First-principles data

Within optB86b-vdW on r2SCAN geometries, Cd_N in ZrN (Fm-3m) (remark: not checked against measurements) is found to have a Cd impurity formation energy, referenced to bulk Cd and N2 of 9.54 eV.
F at a vacancy trap on the Mo sublattice of MoP (P-6m2) (F next to 2 Mo and 4 P, including the vacancy's formation, F taken from F2 gas, removed Mo referred to the pure element) was studied in PBEsol on rescaled r2SCAN geometries (remark: not checked against measurements), where its solution energy E_sol excluding zero-point energy equals 1.36 eV and its ΔE_sol (with r2SCAN ZPE correction) equals 1.39 eV.